Task: estimate the HSE06 result for the complex formed by a Sc atom occupying a Si lattice site and a F atom occupying a C lattice site (Sc_{Si}–F_{C}) in 4H-SiC in P63mc, #186 (4H polytype, charge -1, spin 1/2, on the hexagonal site of Si and the quasi-cubic site of C, about Cs symmetry, nucleus: C with 4 Si at 1.88 to 1.89 Å, 6.36 Å from the atom with the most spin, mean of 2 alike).
Answer: principal ¹³C hyperfine value (smallest in size) 11.5 MHz, principal ¹³C hyperfine value (middle in size) 11.6 MHz, principal ¹³C hyperfine value (largest in size) 14.2 MHz and core-polarization part of the isotropic ¹³C hyperfine coupling -0.58 MHz